We ran RPBE//rev-vdW-DF2 on the reaction Ru(dmpd)2(g) + 3 CH3CH2OH(g) → Ru(s) + 3 CH3CHO(g) + 7 C2H4(g) (dmpd: 2,4-dimethylpentadienyl) (remark: this method missed its lab check, putting depositions too far uphill) and found that its reaction energy without zero-point or thermal corrections is 3.07 eV, its reaction Gibbs energy at 200 °C with all gaseous species at partial pressures of 1 bar is -2.57 eV, its reaction Gibbs energy at 300 °C with all gaseous species at partial pressures of 1 bar is -3.60 eV and its reaction Gibbs energy at 400 °C with all gaseous species at partial pressures of 1 bar is -4.61 eV.
When the reaction Mo(C6H6)(CO)3(g) + 3/2 O2(g) → Mo(s) + C6H6(g) + 3 CO2(g) is calculated with optB88-vdW//rev-vdW-DF2 (remark: this method missed its lab check, putting depositions too far uphill), the reaction energy without zero-point or thermal corrections is -7.16 eV, the reaction Gibbs energy at 200 °C with all gaseous species at partial pressures of 1 bar is -7.87 eV, the reaction Gibbs energy at 300 °C with all gaseous species at partial pressures of 1 bar is -8.03 eV and the reaction Gibbs energy at 400 °C with all gaseous species at partial pressures of 1 bar is -8.19 eV.